First-principles data

DFT-r2SCAN run on tetragonal MgPd5Ga (P4/mmm), neutral Mg_Pd center (12-fold site), 28-atom cell finished: average nearest-neighbor outward relaxation at the defect site = 0.002 Å, maximum change in position of a host atom = 0.135 Å
DFT-r2SCAN run on tetragonal Ba2Ag4SnGe3 (P-4m2), neutral V_Ag center (site 2 of 3), 40-atom cell finished: average nearest-neighbor outward relaxation at the defect site = 0.079 Å, maximum change in position of a host atom = 0.101 Å
DFT-PBEsol run on rhombohedral CaLaTi2O6 (R32), neutral Ca_La center, 40-atom cell finished: average nearest-neighbor outward relaxation at the defect site = -0.032 Å, maximum change in position of a host atom = 0.034 Å
DFT-r2SCAN run on trigonal Al4P2AsSb (P3m1), neutral As_Sb center, 72-atom cell finished: average nearest-neighbor outward relaxation at the defect site = -0.141 Å, maximum change in position of a host atom = 0.141 Å
DFT-r2SCAN run on orthorhombic ordered ZnSe0.5Te0.5 (Pmm2), neutral V_Se center (site 2 of 2), 24-atom cell finished: average nearest-neighbor outward relaxation at the defect site = -0.113 Å, maximum change in position of a host atom = 0.684 Å
DFT-r2SCAN run on tetragonal TiNbRu2 (P4/mmm), neutral Ti_Nb center, 32-atom cell finished: average nearest-neighbor outward relaxation at the defect site = -0.044 Å, maximum change in position of a host atom = 0.132 Å
DFT-r2SCAN run on MoNi7 (Fm-3m), neutral Mo vacancy, 32-atom cell finished: average nearest-neighbor outward relaxation at the defect site = -0.041 Å, maximum change in position of a host atom = 0.041 Å
DFT-r2SCAN run on orthorhombic WPd2 (Immm), neutral V_Pd center, 27-atom cell finished: average nearest-neighbor outward relaxation at the defect site = -0.034 Å, maximum change in position of a host atom = 0.090 Å
DFT-r2SCAN run on monoclinic BaThP2O8 (C2/c), neutral V_O center (site 2 of 4), 48-atom cell finished: average nearest-neighbor outward relaxation at the defect site = -0.217 Å, maximum change in position of a host atom = 0.235 Å
r2SCAN+D3(BJ) run on TiMo3S7Se (Pm), neutral S vacancy (site 3 of 7), 24-atom cell finished: average nearest-neighbor outward relaxation at the defect site = 0.135 Å, maximum change in position of a host atom = 0.430 Å
DFT-r2SCAN run on rhombohedral InAl6Sb7 (R3m), neutral V_Sb center (site 1 of 7), 42-atom cell finished: average nearest-neighbor outward relaxation at the defect site = -0.281 Å, maximum change in position of a host atom = 0.779 Å
DFT-r2SCAN run on orthorhombic TiNbMo14 (Cmmm), neutral V_Mo center (site 6 of 6), 32-atom cell finished: average nearest-neighbor outward relaxation at the defect site = -0.024 Å, maximum change in position of a host atom = 0.060 Å
r2SCAN+D3(BJ) run on triclinic antimony monophosphide (P-1), neutral P_Sb center, 36-atom cell (remark: doubtful: the result may have an error that comes from the set-up or the analysis) finished: average nearest-neighbor outward relaxation at the defect site = -0.188 Å
DFT-PBEsol run on tetragonal V2Ru3In (P4/mmm), neutral In_V center, 24-atom cell finished: average nearest-neighbor outward relaxation at the defect site = 0.084 Å, maximum change in position of a host atom = 0.096 Å
DFT-r2SCAN run on monoclinic RbKAuSb (P2_1/m), neutral Au_K center, 32-atom cell finished: average nearest-neighbor outward relaxation at the defect site = -0.085 Å, maximum change in position of a host atom = 0.970 Å
DFT-r2SCAN run on tetragonal TaNbIn (I4mm), neutral V_In center, 27-atom cell finished: average nearest-neighbor outward relaxation at the defect site = -0.037 Å, maximum change in position of a host atom = 0.258 Å
r2SCAN+D3(BJ) run on trigonal Pt5S5Se4Te (P3m1), neutral S_Pt center (site 1 of 5), 45-atom cell finished: average nearest-neighbor outward relaxation at the defect site = 0.063 Å, maximum change in position of a host atom = 0.104 Å
DFT-r2SCAN run on HfTi3C2N2 (R-3m), neutral Ti vacancy (next to 3 C and 3 N), 32-atom cell finished: average nearest-neighbor outward relaxation at the defect site = 0.091 Å, maximum change in position of a host atom = 0.133 Å
DFT-r2SCAN run on rhombohedral TaNb5C3 (R3), neutral Nb_Ta center, 36-atom cell finished: average nearest-neighbor outward relaxation at the defect site = 0.011 Å, maximum change in position of a host atom = 0.011 Å
r2SCAN+D3(BJ) run on trigonal Hf4TaSe5Te5 (P3m1), neutral V_Hf center (site 2 of 4), 45-atom cell finished: average nearest-neighbor outward relaxation at the defect site = 0.348 Å, maximum change in position of a host atom = 0.814 Å
DFT-r2SCAN run on monoclinic Ta4WC2N3 (Cm), neutral C_N center (site 1 of 3), 30-atom cell finished: average nearest-neighbor outward relaxation at the defect site = -0.004 Å, maximum change in position of a host atom = 0.012 Å
DFT-r2SCAN run on orthorhombic Co7Ni5 (Pmm2), neutral V_Co center (site 2 of 5), 36-atom cell finished: average nearest-neighbor outward relaxation at the defect site = -0.021 Å, maximum change in position of a host atom = 0.033 Å
DFT-r2SCAN run on triclinic Y8GaAl2 (P-1), neutral V_Al center, 33-atom cell finished: average nearest-neighbor outward relaxation at the defect site = -0.065 Å, maximum change in position of a host atom = 1.086 Å
r2SCAN+D3(BJ) run on rhombohedral InGaSSe (R3m), neutral V_In center (next to 1 Ga and 3 S), 32-atom cell finished: average nearest-neighbor outward relaxation at the defect site = -0.040 Å, maximum change in position of a host atom = 0.649 Å